CaYZnIn in P4mm, tetragonal
functional: r2SCAN
indium 5p occupation number per atom: 2.7
DOS-weighted average of E − E_F over occupied In 5p states: -1.75 eV